Compound; Symmetry; System; Method; Remark; Result; observed
CePd2In; P63/mmc, no. 194; (10-10) surface plane, d_slab = 8.0 Å; HSE12s; -; calculated bandgap energy 0.00 eV; bulk CePd2In (P63/mmc): band gap 0 eV (a metal, no gap)
Mg2VNi9; P4/mmm, no. 123; point defect Ta_{V}, 1 out of 4; r2SCAN+rVV10; -; "net spin magnetisation per cell 9.23 μB; maximum site-projected spin moment 0.570 μB"; -
Cs2MoBr6; Fm-3m, no. 225; point defect He_{i} (q = 0), cell size N_atoms = 36; r2SCAN+D3(BJ)-ATM; -; "average DOS within approximately ±0.4 eV of the Fermi level 0.417 states/eV per atom; spin polarisation in the vicinity of the Fermi level 99.88 %; net spin magnetisation per cell 8 μB; maximum site-projected spin moment 1.708 μB"; -
SrCaO2; P4/mmm, no. 123; (110) surface plane, d_slab = 22.3 Å; LDA; -; E_vac − E_CBM 0.45 eV; -
TaW4S8Se2; Cm, no. 8; -; r2SCAN+D3(BJ); -; E_form -0.97 eV atom⁻¹; -
Sc4PdIn3; -; (110) slab, thickness ≈ 9 Å, indices referred to the ordered cell, Al substituted for the outermost In; PBEsol; -; average DOS within approximately ±0.2 eV of the Fermi level 0.880 states/eV per atom; -
L12 TiAl3; Pm-3m; (111) surface, 4.6 Å film; PBEsol; -; electron work function 4.44 eV; -
AgIn2Te3I; Cm, no. 8; (010) surface plane, d_slab = 11.1 Å; sX-LDA; -; calculated bandgap energy 0.93 eV; -
Ga2Al4AsSb5; C2, no. 5; point defect Ge_{Sb} (site 2 of 5), 1 out of 15; HSE06; -; substitution energy 1.21 eV; -
Ti3AlC; Pm-3m, no. 221; substitutional vanadium on the Ti site, 1 out of 24; PBEsol; -; average DOS within approximately ±0.4 eV of the Fermi level 0.700 states/eV per atom; -
Sc4Zn3Al; R-3m, no. 166; -; HSE12; -; calculated bandgap energy 0.00 eV; -
In4SnTe5; I4/mmm, no. 139; (001) surface plane, d_slab = 15.5 Å; r²SCAN; -; average DOS within approximately ±0.2 eV of the Fermi level 0.420 states/eV per atom; -
MnFe6Co; I4/mmm; neutral Fe vacancy (next to 2 Co, 4 Fe and 2 Mn), 32-atom cell; r²SCAN; -; "average outward displacement of the defect's nearest neighbors -0.131 Å; largest atomic shift in the host crystal 0.341 Å"; -
YZr2N3; P-3m1; (11-20) surface, 9.8 Å film; r²SCAN; -; "mean distance to the closest neighbouring atom 2.224 Å; height difference between the highest and lowest nuclei in the film 8.754 Å; shortest interatomic distance 2.115 Å"; -
Y4ZnAl3; P4/mmm, no. 123; point defect Hf_{Y} (next to 4 Al and 4 Zn), 12.5% Hf doping; LDA; -; average DOS within approximately ±0.4 eV of the Fermi level 0.544 states/eV per atom; -
Ga2SeS; R3m, no. 160; 2D slab, number of layers: 3; r²SCAN; doubtful; E_vac − E_CBM 3.57 eV; -
Cu5In; P-62m, no. 189; -; LDA; doubtful: it includes the strain energy of another functional's geometry; E_form 0.05 eV atom⁻¹; -
Ti3Nb2C2N3; I4/mmm, no. 139; point defect O_{N} (next to 2 Nb and 4 Ti), 1 out of 15; r2SCAN+D3(BJ)-ATM; -; substitution energy -1.81 eV; -
MgHg2S3; Cmc21, no. 36; (100) surface plane, d_slab = 12.3 Å; PBEsol; -; ionization energy 6.02 eV; -
RuCo7Si8; R3, no. 146; point defect v_{Si} (q = 0) (site 4 of 4), cell size N_atoms = 32; r²SCAN; -; largest atomic shift in the host crystal 0.103 Å; -
HfSn4SSe9; Cm, no. 8; 2D slab, number of layers: 1; PET-MAD-S 1.6+D3(BJ) (machine-learned potential); -; E_form -0.58 eV atom⁻¹; -
LaCr4Al8; C2/m, no. 12; point defect Cd_{Al} (14-fold site), 1 out of 16; PBEsol; -; "average DOS within approximately ±0.4 eV of the Fermi level 0.800 states/eV per atom; spin polarisation in the vicinity of the Fermi level -4.71 %; net spin magnetisation per cell 5.816 μB; maximum site-projected spin moment 0.819 μB"; -
Ge8SSe2Te5; P1, no. 1; point defect Bi_{Te} (site 1 of 5), 1 out of 10; r²SCAN; doubtful: the cells may differ in a second way, such as a distortion that only some of them made, so their differences needn't come from the stated change; "cell length a 4.143 Å; b 7.189 Å; lattice constant c 15.68 Å; ⟨dNN⟩ (dopant site, 6-fold coordination) 2.999 Å; relative change in mean atomic volume 1.929 %"; -
Ta2Nb3V2N7; P3m1, no. 156; point defect Cl_{N} (site 4 of 7), 4.76% Cl doping; HSE06; doubtful; maximum site-projected spin moment 0.000 μB; -
TaCu3Zn2; P4/mmm, no. 123; point defect Zn_{Cu} (q = 0) (13-fold site), cell size N_atoms = 24; PBEsol; -; average DOS within approximately ±0.4 eV of the Fermi level 0.388 states/eV per atom; -
Fe2Co3; -; (0001) film, about 8 Å thick ({111} on the underlying cubic axes), with Pd for the outermost Co; optB88-vdW; -; magnetic moment per atom 1.85 μ_B/atom; -
Cs5Hg19; I4/m; In substituting for Hg (4-fold site), 1 in 19; PET-OMat-S (machine-learned potential); -; substitution energy 0.39 eV; -
InGaAl4Sb6; Pm, no. 6; -; HSE06; -; "calculated largest Eg near the Fermi energy 1.362 eV; calculated energy gap between occupied and unoccupied states 1.362 eV"; -
MgInBi; F-43m, no. 216; point defect In_{Mg} (q = 0), 24-atom supercell, referenced to the pure elements; PBEsol; doubtful; E_f 0.68 eV; -
CaNi2Ga2; P4/nmm, no. 129; (100) surface plane, d_slab = 8.2 Å; PET-OMat-S (machine-learned potential); -; surface energy σ 1.04 J/m2; -
potassium sodium niobate (KNaNb2O6); P4/mmm, no. 123; -; SevenNet-0 (machine-learned potential); -; E_form -2.45 eV atom⁻¹; -
Sr2Cu2ZnO2Se2; I4/mmm, no. 139; (100) surface plane, d_slab = 8.1 Å; HSE06; -; E_vac − E_CBM 2.98 eV; -